Calculated properties

SrNi₂Sb₂ [I4/mmm], r2SCAN structure; r2SCAN + spin-orbit coupling; mean Fermi velocity v_F: 6.27 ×10⁵ m/s